sodium hexachloromolybdate(III) in P-31c, neutral missing Na atom (site 1 of 2), 40-atom cell, from the pure elements / r2SCAN+rVV10 (remark: doubtful: the run may have ended in a false, metastable or unconverged electronic or spin state) / ΔE_f: 3.81 eV